HSE06 on r²SCAN geometries gives an O atom (bonded to 1 Ga and 3 Zn; to 1 Ga and 2 Zn without the defect; 3.25 Å from the defect) at interstitial H (charge -1; as a hydroxyl; nearest metals Zn at 2.5 Å, Zn at 2.6 Å, Zn at 2.6 Å, In at 2.9 Å and In at 2.9 Å) in In-Ga-Zn oxide (amorphous, 5:1:3 metal atomic ratio) (remark: such values missed their lab check; a learned potential made the glass; metals trap two of the electrons, and in HSE06 such forms are almost never as stable as charge +1; includes a lasting rearrangement of the glass) a C_Q (e²qQ/h) of ¹⁷O of 3.36 MHz.
RPBE gives a single Mo adatom at a close-packed step on Mo(110) with W in every other edge site (remark: the same calculation in r2SCAN+rVV10 missed its lab check on metal adatoms; the added element's arrangement is assumed) an adatom adsorption energy at the lower step edge, referenced to the isolated atom (negative if bound) of -5.254 eV.
B3LYP-D4/C-PCM with 12 explicit outer waters gives aqueous [AgCl(OH)]⁻ (linear, singlet) a mean bond length ⟨Ag–Cl⟩ of 2.383 Å, a mean silver–oxygen distance for coordinated OH⁻ of 2.110 Å, a number of hydrogen bonds donated to outer-sphere water molecules of 0.00 and a number of H-bonds accepted from outer-shell waters of 4.
PBEsol + transition-state theory with r²SCAN vibrations predicts that paired Li and Al vacancies in LiAl (Fd-3m) (remark: the same calculation in r2SCAN missed its lab check on diffusion in compounds; its lowest form is 2 × Li vacancy plus Li on Al's site; a lower path may exist) has a log10 D<sub>d</sub> (D<sub>d</sub> in cm²/s, diffusivity of the defect itself, T = 300 °C) of -11.8.
HSE06 predicts that a N-for-O substitution (NO) in bixbyite In<sub>2</sub>O<sub>3</sub> (charge 0, spin 1/2, about C1 symmetry, nucleus: O with 4 In at 2.15 to 2.25 Å, 2.89 Å from the atom with the most spin) has an atomic p spin population ρ<sub>p</sub> (PAW sphere) of 0.030 electrons.
r²SCAN gives an O atom (bonded to 1 In and 1 Ga; to 1 In, 1 Ga and 1 Zn without the defect; 2.29 Å from the defect) at an O vacancy (charge +2; the missing O was bonded to 2 In, 1 Ga and 1 Zn; nearest metals In at 2.0 Å, Zn at 2.3 Å, Ga at 2.3 Å, In at 2.7 Å and In at 3.4 Å) in In-Ga-Zn oxide (amorphous, 4:2:3 metal atomic ratio) (remark: not checked against measurements; a learned potential made the glass; the structure isn't a minimum in HSE06; without the cell's charged background, about 0.2 eV higher per unit of positive charge; with the core hole its sign may differ) an initial-state O 1s binding energy relative to the average for oxygen in the defect-free film of 0.24 eV and an O 1s BE shift (initial state only, same atom, defective minus pristine) of 0.49 eV.
r²SCAN gives an In atom (bonded to 5 O; 3.93 Å from the defect) at an O vacancy holding one H (charge -1; as H on metal; the missing O was bonded to 3 In and 1 Ga; nearest metals Ga at 1.3 Å, In at 1.7 Å, In at 2.6 Å, In at 2.6 Å and In at 3.7 Å) in a-In-Ga-O (cation ratio In:Ga = 3:1) (remark: such values missed their lab check, which had only other elements; a learned potential made the glass; metals trap two of the electrons, and in HSE06 such forms are almost never as stable as charge +1) a C_Q(¹¹⁵In) of -153 MHz and an asymmetry parameter η of the electric field gradient tensor of 0.26.
LAK on r²SCAN geometries gives 3C-SiC (F-43m) with Ga on 3.12% of the C sites (1.5×10²¹ cm⁻³) (periodic array of neutral dopants, at the undoped r2SCAN lattice, no spin-orbit coupling) (remark: not checked against measurements) a net magnetic moment per dopant of 1 Bohr magnetons, a μ(Ga) of 0.25 Bohr magnetons and a magnetization on the sites adjacent to Ga of 0.16 Bohr magnetons.
rev-vdW-DF2 gives CNH<sub>2</sub>(a) → CNH(a) + H(a) on the Si-terminated (110) face of Mo<sub>3</sub>Si (remark: not checked against measurements) an energy change of the surface reaction, each species adsorbed on its own of 0.50 eV.
LDA predicts that Gd-doped layered hexagonal Ga<sub>0.75</sub>Sc<sub>0.25</sub>N (2.08% of cation sites, layers held flat) (zero external stress, random alloy modelled by one Ga<sub>35</sub>Sc<sub>12</sub>GdN<sub>48</sub> SQS) (remark: not checked against measurements) has an energy difference from the wurtzite phase, E − E<sub>wurtzite</sub> of 243.8 meV per formula unit.
RPBE on r²SCAN geometries gives interstitial Ni in TiB2 (P6/mmm) (remark: not checked against measurements; may not be converged with the cell's size) a Ni defect formation energy (reference: elemental bulk Ni) of 6.88 eV.
harmonic transition-state theory on r²SCAN+rVV10//rev-vdW-DF2 gives the Langmuir–Hinshelwood step Ti(CH<sub>3</sub>CH(CH<sub>2</sub>)CH<sub>3</sub>)F<sub>3</sub>(ad) + H(ad) → TiF<sub>3</sub>(ad) + CH<sub>3</sub>CH(CH<sub>3</sub>)CH<sub>3</sub>(ad) on Al<sub>3</sub>Ti(110) with Al termination (remark: the same calculation in rev-vdW-DF2 missed its lab check on barriers; may include the slab's own magnetism) a log10 of the reverse rate coefficient in s⁻¹ per surface site at 300 °C, for unit coverages of the reacting species of 5.7.